Simulation summary

K2HfF6 in P-62m, #189 | optB86b-vdW (remark: doubtful) | directional harmonic mean hole mass ⟨1/mh*⟩⁻¹ 8.156 m_0
MgTiIrGa in F-43m, #216 | DFT (LDA) | directional harmonic mean hole mass ⟨1/mh*⟩⁻¹ 0.701 m_0
Mg2NiBr6 in C2/m, #12, 2D sheet, layer count 1 | r²SCAN+rVV10 | directional harmonic mean hole mass ⟨1/mh*⟩⁻¹ 0.858 m_0 | largest on-site spin moment 1.552 Bohr magnetons
Be8S7O in Imm2, #44 | MVS | directional harmonic mean hole mass ⟨1/mh*⟩⁻¹ 0.766 m_0 | median optical transition energy 8.531 eV
Mg2AlGaS5 in C2/m, #12 | rev-vdW-DF2 | directional harmonic mean hole mass ⟨1/mh*⟩⁻¹ 0.814 m_0 | enthalpy of mixing ΔH_mix from the P-3m1 end members Mg2Ga2S5 and Mg2Al2S5 0.363 meV/atom
Cs2SrZn2S4 in C2/m, #12 | r²SCAN+D3(BJ)-ATM (remark: doubtful) | directional harmonic mean hole mass ⟨1/mh*⟩⁻¹ 0.961 m_0
Mg3Be3NiO8 in C2/m | HSE12 | directional harmonic mean hole mass ⟨1/mh*⟩⁻¹ 1.493 m_0 | maximum phonon frequency at Γ (simulation cell) 743.5 cm^-1
RaBr4 in P-1, #2 | DFT-PBEsol | directional harmonic mean hole mass ⟨1/mh*⟩⁻¹ 1.468 m_0
Sr2SnTe3 in C2/c | SOGGA | directional harmonic mean hole mass ⟨1/mh*⟩⁻¹ 0.588 m_0
Ba2SrMg3O6 in C2, #5 | WC (remark: doubtful) | directional harmonic mean hole mass ⟨1/mh*⟩⁻¹ 3.089 m_0
K4Ta3BiO12 in Im-3m, #229 | DFT-PBEsol (remark: doubtful) | directional harmonic mean hole mass ⟨1/mh*⟩⁻¹ 1.450 m_0
KGaSe2 in C2/c, #15 | r²SCAN+rVV10 | directional harmonic mean hole mass ⟨1/mh*⟩⁻¹ 0.818 m_0